DFT results

crystal	space group	case	theory	remark	ionization potential [eV]
ZnHgSe₂ (110)	I4̄2d, #122	6.3-Å-thick slab	DFT-HSE06	-	6.1
Sb6STe8	Cm	sheet, 2 layers	HSE06+D3	doubtful	5.3
Hg₂Cd₃Se₅ (112̄0)	R3m, #160	4.3-Å-thick slab	DFT-HSE06	-	6.1
NaLuSe2	R-3m	(11-20) surface, 10.0 Å film	r²SCAN+SOC	-	4.9
W₂SeTe₃	P2/m, #10	atomically thin sheet, thickness of 4 layers	TASK	-	4.4
CdV₂Br₆	-	neutral antisite vanadium on the bromine sublattice (next to 3 V) in a sheet, 27-site supercell	DFT (LDA)	not the ground state; doubtful	4.8
TaBa₂Li₃N₄ (001)	C2/c, #15	19.2-Å-thick slab	DFT-r2SCAN	-	3.0
MgTe	R-3m	sheet, 1 layer	r²SCAN+D4	-	6.3
Ga3Al2P3Sb2	Imm2	(100) surface, 8.1 Å film	DFT-PBEsol	-	5.1
Rb2LiRhBr6	P-3m1	(11-20) surface, 7.3 Å film	DFT-PBEsol	-	5.6
Zn₃MgTe₄ (112̄0)	P3m1, #156	4.3-Å-thick slab	DFT (LDA)	-	6.0
Ti₂ScKO₆ (001)	C2/c, #15	8.8-Å-thick slab	DFT-PBEsol	-	5.9
VRb₂Cl₃F (100)	Immm, #71	4.2-Å-thick slab	r²SCAN+D3(BJ)-ATM	not the ground state	3.3
Zn₂Hg₂MgTe₅ (100)	Imm2, #44	8.9-Å-thick slab	DFT-r2SCAN	-	5.3
LuFrSe₂	-	film, in (112̄0) orientation,, around 8 Å in thickness, indices relative to the ordered structure's axes, outermost Fr exchanged for Cs	HSEsol	-	4.8
Nb2W2O11	R-3m	sheet, 2 layers	HSE06+D3	-	10.1